Computed values

With r2SCANh, we obtain for MgBeGeO4 (Pnma) a calculated VBM–CBM gap of 6.05 eV.
With r2SCAN, against HSE06's band edges, we obtain for interstitial H in ilmenite-type NaNbO3 (R-3) a donor level below the CBM of 1.46 eV, an acceptor ionisation energy (E_A − E_V) of 4.37 eV, a depth of the deepest CTL from the closest band edge of 1.46 eV and an E_f(H_i⁺) at the VBM referenced to H2(g) of -2.43 eV.
Calculations on a (014) slab of Cu7Ag intermetallic (Pmmm, No. 47) with r2SCAN yield a work function of 4.78 eV.
With a search for surface states (r2SCAN), we obtain for AgGaSi3H2Cl3 (C2/m, No. 12) a calculated extent of unoccupied surface states into the band gap of 0.00 eV, a calculated band gap narrowing due to occupied surface states of 0.00 eV and a calculated energy range of the band gap covered by surface states of 0.00 eV.
Calculations on Ba7Ti32TeO72 (Amm2, No. 38) with r2SCAN yield a density of 4.48 g/cc, a formation energy with respect to competing phases of 19 meV/atom and a cohesive energy of 6.61 eV per atom.
Calculations on strontium selenate (P2_1/c, No. 14) with HSE06 yield a calculated minimum vertical gap between the valence and conduction bands of 5.99 eV.
With HSE06, we obtain for NaAgGeF6 (P-31c, No. 163) a calculated VBM–CBM gap of 4.80 eV.
Calculations on Ca2NiSi3 (Fddd) with r2SCAN yield a density of 3.11 g/cc, a formation energy with respect to competing phases of 7 meV/atom, a cohesive energy of 4.41 eV per atom and a density of states at the Fermi level of 0.40 per eV per atom.